DFT (r2SCAN) predicts that YCuSe2 in C2/m, monoclinic has a centroid of the Y-projected phonon DOS of 141 1/cm, a centroid of the Cu-projected phonon DOS of 110 1/cm and a centroid of the Se-projected phonon DOS of 148 1/cm. r2SCAN+rVV10 predicts that CuScTe2 in C2/m has a phonon band centre of 129 1/cm, an equivalent Debye temperature for the first phonon frequency moment of 248 K, a width of the widest forbidden frequency range between phonon bands of 0 1/cm, a ZPE of 24.0 meV/atom and an isochoric specific heat capacity (298 K) of 0.264 J/(g K). DFT (r2SCAN) gives Ag2As2O7 in Fd-3m, cubic a centroid of the Ag-projected phonon DOS of 147 1/cm, a centroid of the As-projected phonon DOS of 286 1/cm and a centroid of the O-projected phonon DOS of 443 1/cm. DFT (r2SCAN) gives YSc3S6 in P21/m, monoclinic a centroid of the Y-projected phonon DOS of 143 1/cm, a centroid of the Sc-projected phonon DOS of 204 1/cm and a centroid of the S-projected phonon DOS of 241 1/cm. DFT (r2SCAN) gives MgCr2V2S8 in Imm2 a centroid of the Mg-projected phonon DOS of 279 1/cm, a centroid of the Cr-projected phonon DOS of 209 1/cm, a centroid of the V-projected phonon DOS of 200 1/cm and a centroid of the S-projected phonon DOS of 256 1/cm. DFT (r2SCAN) gives Ba4Ir3O10 in Cmce a centroid of the Ba-projected phonon DOS of 98 1/cm, a centroid of the Ir-projected phonon DOS of 187 1/cm and a centroid of the O-projected phonon DOS of 390 1/cm. DFT (r2SCAN) predicts that rocksalt gadolinium monophosphide has a phonon band centre of 180 1/cm, an equivalent Debye temperature for the first phonon frequency moment of 346 K, a width of the widest forbidden frequency range between phonon bands of 43 1/cm, a ZPE of 33.5 meV/atom and an isochoric specific heat capacity (298 K) of 0.246 J/(g K). DFT (r2SCAN) gives cadmium hexacyanoruthenate(II) in P-31m, trigonal a centroid of the Cd-projected phonon DOS of 108 1/cm, a centroid of the Ru-projected phonon DOS of 239 1/cm, a centroid of the C-projected phonon DOS of 729 1/cm and a centroid of the N-projected phonon DOS of 549 1/cm. DFT (r2SCAN) gives Gd3Y13O24 in C2 a centroid of the Gd-projected phonon DOS of 147 1/cm, a centroid of the Y-projected phonon DOS of 198 1/cm and a centroid of the O-projected phonon DOS of 398 1/cm. DFT (r2SCAN) predicts that EuOF in R-3m has a centroid of the Eu-projected phonon DOS of 143 1/cm, a centroid of the O-projected phonon DOS of 387 1/cm and a centroid of the F-projected phonon DOS of 271 1/cm. DFT (r2SCAN) predicts that Li2O2 in Pnma has a centroid of the Li-projected phonon DOS of 406 1/cm and a centroid of the O-projected phonon DOS of 393 1/cm. r2SCAN+rVV10 predicts that Sr3Y2UP6 in C2/m, monoclinic has a centroid of the Sr-projected phonon DOS of 124 1/cm, a centroid of the Y-projected phonon DOS of 145 1/cm, a centroid of the U-projected phonon DOS of 118 1/cm and a centroid of the P-projected phonon DOS of 239 1/cm. DFT (r2SCAN) gives ZrCu2Zn in Fm-3m, cubic a centroid of the Zr-projected phonon DOS of 171 1/cm, a centroid of the Cu-projected phonon DOS of 138 1/cm and a centroid of the Zn-projected phonon DOS of 146 1/cm. DFT (r2SCAN) gives K2Pt(CN)6 in P-31m a centroid of the K-projected phonon DOS of 114 1/cm, a centroid of the Pt-projected phonon DOS of 158 1/cm, a centroid of the C-projected phonon DOS of 738 1/cm and a centroid of the N-projected phonon DOS of 509 1/cm. r2SCAN+U predicts that TiV3O9 in Cc has a centroid of the Ti-projected phonon DOS of 260 1/cm, a centroid of the V-projected phonon DOS of 394 1/cm and a centroid of the O-projected phonon DOS of 402 1/cm. r2SCAN+rVV10 predicts that Tb6OsI10 in P-1, triclinic has a centroid of the Tb-projected phonon DOS of 100 1/cm, a centroid of the Os-projected phonon DOS of 141 1/cm and a centroid of the I-projected phonon DOS of 78 1/cm. r2SCAN+rVV10 gives thallous iodide in Cmcm, orthorhombic a centroid of the Tl-projected phonon DOS of 40 1/cm and a centroid of the I-projected phonon DOS of 61 1/cm. DFT (r2SCAN) predicts that europium(II) metaborate in Pbcn, orthorhombic has a centroid of the Eu-projected phonon DOS of 99 1/cm, a centroid of the B-projected phonon DOS of 901 1/cm and a centroid of the O-projected phonon DOS of 510 1/cm. DFT (r2SCAN) gives BiCu6O8 in Fm-3m, cubic a centroid of the Bi-projected phonon DOS of 126 1/cm, a centroid of the Cu-projected phonon DOS of 214 1/cm and a centroid of the O-projected phonon DOS of 429 1/cm. DFT (r2SCAN) predicts that BiRh3O6 in Cmmm has a phonon band centre of 369 1/cm, an equivalent Debye temperature for the first phonon frequency moment of 707 K, a width of the widest forbidden frequency range between phonon bands of 18 1/cm, a ZPE of 68.5 meV/atom and an isochoric specific heat capacity (298 K) of 0.306 J/(g K). r2SCAN+U predicts that Sr2FeScO5 in Cmc21, orthorhombic has a centroid of the Sr-projected phonon DOS of 150 1/cm, a centroid of the Fe-projected phonon DOS of 268 1/cm, a centroid of the Sc-projected phonon DOS of 266 1/cm and a centroid of the O-projected phonon DOS of 387 1/cm. DFT (r2SCAN) predicts that Ba2SrIn2O6 in I4/mmm has a centroid of the Ba-projected phonon DOS of 97 1/cm, a centroid of the Sr-projected phonon DOS of 140 1/cm, a centroid of the In-projected phonon DOS of 182 1/cm and a centroid of the O-projected phonon DOS of 331 1/cm. r2SCAN+rVV10 gives Ba3GeO in Pnma a centroid of the Ba-projected phonon DOS of 80 1/cm, a centroid of the Ge-projected phonon DOS of 102 1/cm and a centroid of the O-projected phonon DOS of 243 1/cm. r2SCAN+rVV10 gives Sr3LaP3 in P213, cubic a centroid of the Sr-projected phonon DOS of 116 1/cm, a centroid of the La-projected phonon DOS of 100 1/cm and a centroid of the P-projected phonon DOS of 208 1/cm. DFT (r2SCAN) gives gadolinium sulfofluoride in P4/nmm, tetragonal a centroid of the Gd-projected phonon DOS of 119 1/cm, a centroid of the S-projected phonon DOS of 250 1/cm and a centroid of the F-projected phonon DOS of 269 1/cm. DFT (r2SCAN) gives MgCu4Sn in F-43m, cubic a centroid of the Mg-projected phonon DOS of 212 1/cm, a centroid of the Cu-projected phonon DOS of 156 1/cm and a centroid of the Sn-projected phonon DOS of 107 1/cm. r2SCAN+rVV10 predicts that NiAs-type scandium monotelluride has a centroid of the Sc-projected phonon DOS of 176 1/cm and a centroid of the Te-projected phonon DOS of 116 1/cm. DFT (r2SCAN) gives KAu(NO3)4 in P21/c, monoclinic a centroid of the K-projected phonon DOS of 106 1/cm, a centroid of the Au-projected phonon DOS of 139 1/cm, a centroid of the N-projected phonon DOS of 913 1/cm and a centroid of the O-projected phonon DOS of 482 1/cm. r2SCAN+rVV10 predicts that diarsenic trioxide in P21, monoclinic has a centroid of the As-projected phonon DOS of 230 1/cm and a centroid of the O-projected phonon DOS of 440 1/cm. DFT (r2SCAN) gives BaSrMg2Si2 in P4mm a centroid of the Ba-projected phonon DOS of 84 1/cm, a centroid of the Sr-projected phonon DOS of 93 1/cm, a centroid of the Mg-projected phonon DOS of 220 1/cm and a centroid of the Si-projected phonon DOS of 211 1/cm. r2SCAN+U gives chromic arsenate in Imma, orthorhombic a centroid of the Cr-projected phonon DOS of 317 1/cm, a centroid of the As-projected phonon DOS of 328 1/cm and a centroid of the O-projected phonon DOS of 491 1/cm. DFT (r2SCAN) predicts that potassium lithium yttrium fluoride in P21/c, monoclinic has a centroid of the K-projected phonon DOS of 142 1/cm, a centroid of the Li-projected phonon DOS of 410 1/cm, a centroid of the Y-projected phonon DOS of 203 1/cm and a centroid of the F-projected phonon DOS of 269 1/cm.